Calculated properties

r2SCAN predicts that WIr2O6 (10-2) [P2/c] has a surface energy per unit area of 1.4 J/m².

r2SCAN predicts that Ti4BN2 (001) [Cmcm] has a surface energy per unit area of 2.7 J/m².

r2SCAN predicts that MnB (130) [Cmcm] has a surface energy per unit area of 3.0 J/m².

PBEsol predicts that Os3HfB (211) [Pm-3m] has a surface energy per unit area of 3.3 J/m².

r2SCAN gives RbPO3 (10-2) [P21/c] a surface energy per unit area of 0.3 J/m².

r2SCAN gives ZnGeN2H6S6 (011) [I212121] (remark: perhaps lowered by a distortion) a surface energy per unit area of 0.2 J/m².

r2SCAN gives MnLiP (10-12) [P-62m] a surface energy per unit area of 0.9 J/m².

r2SCAN gives the (001) surface of NiPd3Si4 [P21/m] (no spin) a surface energy per unit area of 1.4 J/m².

r2SCAN predicts that Mn2Te3 (2-1-12) [P-31c] has a surface energy per unit area of 0.3 J/m².

r2SCAN predicts that WMn2N3 (100) [Cm] (remark: perhaps lowered by a distortion) has a surface energy per unit area of 1.2 J/m².

r2SCAN+rVV10 gives ordered BeSnAs1.5P0.5 (30-1) [C2] a surface energy per unit area of 1.1 J/m².

r2SCAN+rVV10 predicts that ordered K0.5Na0.5Mn2AsTe (001) [Amm2] (remark: may be polar) has a surface energy per unit area of 0.3 J/m².